Compound  Theory  Remark  Migration barrier of the pair of substitutional Al and a vacancy on Rh sites (along [1-10]) [eV]  Migration barrier of the pair of substitutional Al and a vacancy on Rh sites (along [33-2]) [eV]  Migration barrier of the Al interstitial or interstitialcy (along [1-10]) [eV]  Migration barrier of the Al interstitial or interstitialcy (along [33-2]) [eV]
grain-boundary diffusion of Al along the Σ11 (113)[1-10] symmetric tilt boundary of fcc Rh  RPBE  the same calculation in r2SCAN missed its lab check  0.82  1.50  1.81  1.91